HgAl₃ (space group P6̄m2); DFT-LDA; lowest q = 0 optical phonon frequency ν_opt (minus sign if imaginary): 45.29 cm^-1
PbSb2O6-type strontium metaantimonate, under biaxial strain of -3.6% in the (0001) plane; DFT (PBE); lowest q = 0 optical phonon frequency ν_opt (minus sign if imaginary): 121.2 cm^-1; average high-frequency dielectric constant: 3.350; long-wavelength index of refraction (isotropic average): 1.830; ne − no: -0.142
Hf₂ZrTiO₈ (space group P4̄m2), under biaxial strain of +0.8% in the (001) plane; DFT-LDA; lowest q = 0 optical phonon frequency ν_opt (minus sign if imaginary): -158.3 cm^-1; average high-frequency dielectric constant: 4.869
sphalerite-type cadmium selenide, ε_[001] = +3%, uniaxial; PET-OMat-S (machine-learned potential); lowest q = 0 optical phonon frequency ν_opt (minus sign if imaginary): 151.9 cm^-1
MgCo₂O₃ (space group P3m1); rigid-ion Morse (force field) (remark: not the ground state); lowest q = 0 optical phonon frequency ν_opt (minus sign if imaginary): 80.20 cm^-1
h-scandium nitride; PET-MAD-S 1.6+D3(BJ) (machine-learned potential); lowest q = 0 optical phonon frequency ν_opt (minus sign if imaginary): 273.9 cm^-1
CaMgFeH₆ (space group F4̄3m), biaxially strained by +1.5% in the (110) plane, cell otherwise fixed; SevenNet-0 (machine-learned potential); lowest q = 0 optical phonon frequency ν_opt (minus sign if imaginary): -320.9 cm^-1
LiMgPtSn (space group F-43m); PET-OMat-S (machine-learned potential); lowest q = 0 optical phonon frequency ν_opt (minus sign if imaginary): 112.8 cm^-1
chalcopyrite cadmium germanium arsenide (space group I4̄2d), biaxially strained by +1.5% in the (001) plane, cell otherwise fixed; DFT (PBEsol); lowest q = 0 optical phonon frequency ν_opt (minus sign if imaginary): 45.18 cm^-1
BaSrTi2O6 (space group P4mm), +2.4% uniaxial strain along [100]; PET-OMAD-S (machine-learned potential); lowest q = 0 optical phonon frequency ν_opt (minus sign if imaginary): -211.3 cm^-1
GaAl₃Sb₂As₂ (space group Pm), ε_[010] = +1%, uniaxial; DFT (PBEsol); lowest q = 0 optical phonon frequency ν_opt (minus sign if imaginary): 48.15 cm^-1
PbSi2N4 (space group Imma); DFT (PBEsol); lowest q = 0 optical phonon frequency ν_opt (minus sign if imaginary): 42.76 cm^-1
Cu₂ScGaO₄ (space group P3̄m1); DFT (PBEsol); lowest q = 0 optical phonon frequency ν_opt (minus sign if imaginary): 50.46 cm^-1; average high-frequency dielectric constant: 6.064; long-wavelength index of refraction (isotropic average): 2.463
Pt₂AgZn (space group Pmmm), under biaxial strain of -2% in the (100) plane; PET-MAD-S 1.6 (machine-learned potential); lowest q = 0 optical phonon frequency ν_opt (minus sign if imaginary): 79.31 cm^-1
AgInAsCl (space group P3m1), under biaxial strain of +1% in the (0001) plane; r2SCAN meta-GGA; lowest q = 0 optical phonon frequency ν_opt (minus sign if imaginary): 24.76 cm^-1
InBSb₂ (space group P4̄m2), under biaxial strain of -1% in the (001) plane; PET-OMAD-S (machine-learned potential); lowest q = 0 optical phonon frequency ν_opt (minus sign if imaginary): 65.08 cm^-1